Calculated properties

HfS2 (P-3m1), 1T, tension along [10-10], other stresses relaxed by r2SCAN+rVV10 → interatomic distance of the most elongated Hf-S neighbor pair at 0% strain in tension 2.540 Å, interatomic distance of the most elongated Hf-S neighbor pair at 1% strain in tension 2.549 Å, interatomic distance of the most elongated Hf-S neighbor pair at 2.5% strain in tension 2.564 Å, interatomic distance of the most elongated Hf-S neighbor pair at 5% strain in tension 2.590 Å, interatomic distance of the most elongated Hf-S neighbor pair at 7.5% strain in tension 2.619 Å, interatomic distance of the most elongated Hf-S neighbor pair at 10% strain in tension 2.651 Å